Calculated properties

1. clean (111) surface of iridium, surface Ir atom (bonded to 9 Ir, and to C of the adsorbate; 0.1 Å above the adsorbate-free surface's top heavy atom) beside the adsorbed product of the step NMe2* → MeN=CH2* + H* (earlier: NMe2 is adsorbed alone), coverage 0.98 per nm²: r²SCAN ΔSCF on r²SCAN+rVV10 geometries (remark: its lab check passed, but had no case like this; the product may have lower forms) Ir 4f7/2 core-level binding energy relative to EF (calibrated against one experimental peak) 60.51 eV, Ir 4f7/2 chemical shift referenced to the substrate's own Ir 4f7/2 line -0.30 eV, Ir 4f7/2 BE shift from the substrate line (initial-state part only) -0.44 eV, Ir 4f7/2 final-state shift vs. the substrate line 0.14 eV